MACE-MPA-0 (machine-learned potential) predicts that InGaP2 (space group P3m1) (ε_biax = -0.8% in the (0001) plane) has an energy difference ΔE with respect to the unstrained lattice of 1.364 meV per atom and an average in-plane stress (σ_xx + σ_yy)/2 (tensile > 0) of -1.161 GPa.
MACE-MPA-0 (machine-learned potential) gives CrTa (space group Cmmm) a mean atomic volume of 15 Å³ per atom.
r²SCAN gives a 2D slab of MoSeTe an ionization energy of 5.2 eV.
GW (G0W0 from PBE) predicts that wurtzite magnesium oxide has a theoretical minimum vertical band gap of 5.634 eV. Experimentally, MgO (magnesia, Fm-3m) has a band gap of 7.8 eV.
PBE gives Cu6SeO5 (space group P3m1) (P = 1.5 GPa) a D(E) averaged from about 0.4 eV below to about 0.4 eV above E_F of 0.686 states/eV per atom.
PET-OMat-S (machine-learned potential) predicts that Ag6InSn (space group P4/mmm) has a C44 of 22.64 GPa, a Poisson's ratio (Voigt–Reuss–Hill average) of 0.420, a longitudinal sound velocity v_l (polycrystalline) of 3.107 km/s, a v_t (polycrystal) of 1.152 km/s and a Debye characteristic temperature from elastic data of 145.3 K.
PBEsol predicts that Ta5P6 (space group P63/mcm) has an a-axis length of 5.976 Å, a c lattice constant of 11.61 Å, a mass density of 10.09 g/cm^3, a mean nearest-neighbor separation of 2.485 Å, a minimum distance from Ta to its nearest neighbors of 2.483 Å and a maximum first-shell bond length around tantalum of 2.576 Å.
PBE predicts that a sheet of CoCl2 (+1% uniaxial strain along a shortest lattice vector) has an electron affinity of 5.9 eV.
r²SCAN gives Na2ZnVF7 (space group Imma) a net magnetization of 0.2 Bohr magnetons per atom.
PBEsol gives a sheet of CuF2 a mean nearest-neighbor separation of 1.906 Å, a vertical height h between the lowest and highest atoms of 1.884 Å, an a-axis length of 3.395 Å, a lattice parameter b of 5.206 Å and an avg. NN distance at the Cu site (4 neighbors) of 1.910 Å.
PBEsol gives a 2D slab of molybdenum diselenide (both in-plane lattice constants changed by -1%) an energy difference ΔE with respect to the unstrained lattice of 3.038 meV per atom and an average in-plane stress (tensile positive) of -1.507 N/m.
rev-vdW-DF2 gives SnBi2P2I2 (space group R3m) (remark: doubtful: it includes the strain energy of another functional's geometry) a ΔH_f of -0.1 eV/atom.
PBEsol gives HfVO4 (space group P-421m) (magnetic ordering: ferromagnetic) a mean atomic volume of 11 Å³ per atom.
LDA gives CrAlCl6 (space group R3) a mean atomic volume of 20 Å³ per atom.
MACE-MPA-0 (machine-learned potential) gives Cd2CaN2 (space group I4/mmm) a ΔH_f of 0.3 eV/atom.
PBE predicts that CdInAlO4 (space group Imma) (ε_biax = +3% in the (001) plane) has a reciprocal of the direction-averaged inverse hole effective mass of 1.391 m0, an energy difference ΔE with respect to the unstrained lattice of 10.09 meV per atom and an average in-plane stress (σ_xx + σ_yy)/2 (tensile > 0) of 4.291 GPa.